Calculations on PtNi₇Si₈ in Cm (+1.5% uniaxial deformation along [010]) with DFT (PBE) yield an electronic density of states near the Fermi level (within about 0.4 eV) of 0.296 states/eV per atom and an axial stress under uniaxial loading (tensile positive) of 1.607 GPa.
Calculations on Al₃PAsSb in P3m1 (ε = +2% along [112̄0], all other strain components zero) with SCAN yield a calculated direct band gap of 0.819 eV.